Simulation summary

orthorhombic intermetallic AuCu3 (Pmm2) (on the lattice of AuAg3) was studied in DFT (LDA), where its density of states within about 0.2 eV of the Fermi level equals 0.310 states/eV per atom and its mean Fermi velocity equals 9.266 10⁵ m/s. Within PET-MAD-S 1.6 (machine-learned potential), tetragonal Ru2La2GeSi (P4mm) is found to have an elastic constant C44 of 23.43 GPa, a Poisson's ratio (Hill average) of 0.245, a longitudinal speed of sound in a polycrystal of 3.777 km/s, a transverse speed of sound in a polycrystal of 2.195 km/s and an elastic Debye temperature of 259.5 K. CuSn (P6/mmm) was studied in MACE-MPA-0 (machine-learned potential) (remark: without LO-TO splitting), where its top optical phonon equals 188 cm⁻¹. Within DFT-PBEsol, monoclinic barium strontium lead selenide (BaSr2Pb3Se6) (C2/m) is found to have a volume of 30.1 Å³ per atom. Within MACE-MPA-0 (machine-learned potential), orthorhombic Si3N2O3 (Cmcm) (remark: without LO-TO splitting) is found to have a top optical phonon of 912 cm⁻¹. Within DFT-PBEsol, NiAuSn (I4/mmm) is found to have a lowest optical phonon at the zone centre (negative if imaginary) of 64.33 cm⁻¹. Within DFT (r2SCAN), orthorhombic AgRb2Br3Cl (Amm2) (remark: without LO-TO splitting) is found to have a top optical phonon of 238 cm⁻¹. Within PBEsol+D3(BJ)-ATM, rhombohedral In3B2As4Sb (R3m) is found to have an energy of formation of 0.32 eV per atom. Within DFT-PBEsol, IrN2 (P21/c) is found to have a theoretical band gap of 0.42 eV. hexagonal tungsten nitride (W3N) (P6322) was studied in MACE-MPA-0 (machine-learned potential) (remark: without LO-TO splitting), where its top optical phonon equals 419 cm⁻¹. orthorhombic Al3PAsSb (Imm2) was studied in DFT (r2SCAN), where its hole mass (harmonic mean over directions) equals 0.271 m_e. tetragonal intermetallic TiAg3 (I4/mmm) was studied in EAM (force field), where its volume equals 17.3 Å³ per atom.